Simulation summary

formula	case	functional	remark	result
tetragonal (P42/nmc) HfO2:Sr with Sr at a cation-site fraction of 6.25% and compensating V_O at an O-site fraction of 3.12%	coherent with the (111) plane of the polar phase at 0% biaxial strain, in its own most stable orientation, one SQS supercell (Hf30Sr2O62)	DFT (LDA)	the same calculation in r2SCAN+rVV10 missed its lab check; the tetragonal cell is distorted, and is tetragonal only on average	total energy relative to the ferroelectric orthorhombic (Pca2_1) film -21.8 meV per formula unit
wurtzite-type Al0.75Y0.25N(0001) capacitor with N-terminated ZrN(111) electrodes at zero bias	8 cation planes thick, ordered alloy with zigzag chains of the rarer cation, rock-salt ZrN strained to fit the film, single domain, at the interface that the polarization points away from	r2SCAN+rVV10	not checked against measurements; an electrode reconstructed; an interface reacted; the film reconstructed here	areal density of Al(film)–Zr(electrode) contacts 16.1 per nm²; minimum Al(film)–Zr(electrode) interatomic distance d_min 2.72 Å; mean interfacial bond length between film Al and electrode Zr 3.12 Å; areal density of Y(film)–Zr(electrode) contacts 24.2 per nm²; minimum Y(film)–Zr(electrode) interatomic distance d_min 3.47 Å; mean interfacial bond length between film Y and electrode Zr 3.79 Å
clean m-HfO2(-111)	O atom (in C2F3O2; bonded to C, and to Hf of the surface; one of 2 alike) of reacted CF3COOH (split into C2F3O2 (on Hf) and H (on O)), coverage 0.76 × 10¹⁴ cm⁻²	PBEsol ΔSCF on r2SCAN+rVV10 geometries	not checked against measurements; other products may be lower	O 1s binding energy shift relative to O bonded to C in gas-phase CF3COOH -1.77 eV
the reaction HCOOH* → CHOH* + O* on Rh(111) precovered with 1.3 hfac per nm²	1.57 nm² cell, hfac: hexafluoroacetylacetonate	harmonic transition-state theory on rev-vdW-DF2	this method missed its lab check on clean surfaces' barriers; the barrier may be too high, as the path starts above the reactants' lowest state	log10 of the forward rate constant in s⁻¹ at 200 °C 1.6; log10 of the forward rate constant in s⁻¹ at 300 °C 3.5; log10 of the forward rate constant in s⁻¹ at 400 °C 4.8; base-10 logarithm of the per-site reverse rate constant in s⁻¹ at 300 °C and unit coverages 5.5
PSG with a cation fraction P/(P + Si) of 1/9 (model Si32P4O74)	reaction P=O + HCl → P(Cl)-OH of one molecule with one P=O bond, lowest located in a site search for this bond type	rev-vdW-DF2 on r2SCAN+rVV10 geometries	barely checked against measurements; the glass is a bond-switching model; probably about 0.2 eV too low, to judge by coupled cluster on molecules	energy of the transition state with respect to the separated reactants (free molecule and glass) 0.69 eV
Al(CH3)2Cl* → Al(CH3)Cl* + CH3* on Al-terminated RuAl(100) with 11.2 CO nm⁻² preadsorbed	1.07 nm² of surface per periodic cell	RPBE//rev-vdW-DF2	the layer rearranges into a higher form than its reference, and a lower one may exist; the barrier may be far too high, as the top wasn't joined to the reactant; no saddle, as the path falls straight to the products; the reactant is unbound in this method, so this means little	Ea along the proposed path (from the adsorbed reactant) 6.10 eV
H:Si0.5Ge0.5(100)-(2×1) with both atoms of every dimer singly H-terminated	O atom (in C9H21O3Ti; bonded to C and Ti; one of 3 alike) of the adsorbed product of the step Si-H* + Ti(OiPr)4 → Si-Ti(OiPr)3* + iPrOH, coverage 0.82 × 10¹⁴ cm⁻²	r2SCAN+rVV10	one random arrangement of the alloy; the product may have lower forms	internuclear distance of the oxygen-carbon bond 1.42 Å; internuclear distance of the oxygen-titanium bond 1.78 Å; Δz above the uppermost heavy atom of the adsorbate-free surface 2.9 Å
gas-phase ion-pair formation e⁻ + Se(NEt2)(OH) → Se(OH)⁻ + NEt2⁺ (rearranged) + e⁻	-	B2GP-PLYP-D3(BJ)//ωB97X-D3(BJ)	not checked against measurements	0 K thermochemical limit for the reaction 5.60 eV